Simulation summary

| formula | case | theory | remark | lowest of the three local vibrational mode (LVM) frequencies of C in the frozen host [cm^-1] | partial-Hessian vibrational frequency (only the C atom displaced, middle of three modes) [cm^-1] | frequency of the highest of three localized C vibrations with the host held fixed [cm^-1] |
|---|---|---|---|---|---|---|
| one carbon atom introduced into the amorphous W64B20N16 structure | in one cell, at the highest saddle of the easiest endless path, with nearby atoms B 1.68, W 2.02, W 2.08, W 2.22, W 2.35 Å away | DFT (r2SCAN) | a learned potential made the glass; no mode is imaginary here, as the unstable one also moves the host | 103 | 464 | 764 |